First-principles data

MgSn5O6 (P4mm), +2.4% biaxial strain in the (001) plane | PBE+D3(BJ) | strain normal to the (001) plane: -2.618 %